Calculated properties

Calculations on La3FeAl2O9 [Cmmm] (-0.8% uniaxial strain along [010]) with DFT-r2SCAN yield a net moment of 0.33 μB/atom.
Calculations on LiLuNiPb [F-43m] (+1.5% biaxial strain in the (001) plane, other dimensions held) with DFT (LDA) yield a theoretical band gap of 0.23 eV.
With DFT-PBEsol, we obtain for TiV3Mo8 [P-4m2] a volume of 15.9 Å³/atom.
With MVS, we obtain for La2Si2O7 [C2/m] a mean electron mass of 0.71 m_e.